crystal, space group, system, method, result
Sr₂NiCuAs₂, P6̄m2, "neutral copper monovacancy (V(Cu)), supercell size: 24 atoms", DFT (r2SCAN), mean outward shift of the defect site's first shell of neighbours 0.018 Å; largest shift of a host atom 0.065 Å
(010)-oriented Sr₂SbSnP surface, P2₁/m, 13.2 Å slab, hybrid DFT (HSE06), mean distance to the nearest neighbour 2.777 Å; distance between the film's outermost nuclei 11.84 Å; shortest distance between two atoms 2.405 Å